Hf2ZrN (Cmmm, no. 65) / DFT-r2SCAN / N(E) within ~0.2 eV of EF: 0.417 states/eV per atom / average Fermi velocity: 4.273 10⁵ m/s / directionally averaged bare plasma frequency: 3.750 eV / (ρλ)_avg over directions: 18.12 10⁻¹⁶ Ω m²
φ-AgIn2 / vdW-DF-cx / N(E) within ~0.2 eV of EF: 0.396 states/eV per atom
ZrInSi2 (P4/mmm, no. 123) / r2SCAN-L / N(E) within ~0.2 eV of EF: 0.594 states/eV per atom
TaCrSiC3 (P3m1, no. 156), cell parameters taken from TaMoSiC3 / DFT-HSE06 / N(E) within ~0.2 eV of EF: 0.250 states/eV per atom / electron spin polarization in an energy window around EF: -49.55 % / largest atomic spin magnetic moment: 2.397 μ_B
MgSnTe2 (R-3m, no. 166), pressurized to 2 GPa / DFT (LDA) / N(E) within ~0.2 eV of EF: 0.033 states/eV per atom
SrCdSi (P63/mmc, no. 194), cell parameters taken from SrZnSi / BEEF-vdW / N(E) within ~0.2 eV of EF: 0.284 states/eV per atom
SrMoF6 (I4/m), -1% uniaxial strain along [110] / vdW-DF-C09 / N(E) within ~0.2 eV of EF: 0.950 states/eV per atom / electron spin polarization in an energy window around EF: 100 % / largest atomic spin magnetic moment: 1.616 μ_B
Hf2Si3C5 (I-4m2, no. 119) / DFT (LDA) / N(E) within ~0.2 eV of EF: 0.091 states/eV per atom